formula; symmetry; functional; remark; mixing enthalpy with respect to Pa-3 NiTe2 and Pa-3 CoTe2 [meV per atom]
CoNi3Te8; R-3; OFR2; doubtful: it includes the strain energy of another functional's geometry; -1.469